DFT results

Crystal	Symmetry	Theory	Remark	Bulk modulus B [GPa]
V$_{3}$Zn	No. 65	HSE06 hybrid DFT	-	173
NaAlMo$_{2}$O$_{8}$	No. 164	PET-MAD-S 1.6 (machine-learned potential)	-	54
Pb$_{4}$MgS$_{5}$	No. 166	PET-MAD-S 1.6 (machine-learned potential)	-	59
Fr$_{2}$AgBiCl$_{6}$	No. 225	PET-MAD-S 1.6 (machine-learned potential)	-	29
Ga$_{4}$AlAsSb$_{4}$	No. 160	DFT (PBEsol)	-	54
Na$_{2}$MgHfTe$_{4}$	No. 10	DFT (PBEsol)	-	34
SrAgZn	Imm2	DFT (PBEsol)	-	45
Ti3MoS2Se6	Pmm2	rVV10	-	45
Hg5Zn2S7	I-4m2	PET-OMat-S (machine-learned potential)	-	54
PdPtAg10	C2/m	DFT (PBEsol)	-	136
Cu$_{3}$ScIn$_{2}$O$_{6}$	No. 12	DFT (PBEsol)	doubtful: it relaxed to a cell whose proportions differ from the given one's by over 8%	137
CsKIn$_{2}$O$_{2}$	No. 8	MACE-MPA-0 (machine-learned potential)	-	14
SrCa$_{3}$Bi$_{6}$	No. 5	DFT (PBEsol)	-	41
TiVPd2Si4	P4/mmm	r2SCAN meta-GGA	-	166
Ga2GeS	I-42d	DFT (PBEsol)	-	62
CsK2Br3	P-3m1	DFT (PBEsol)	-	14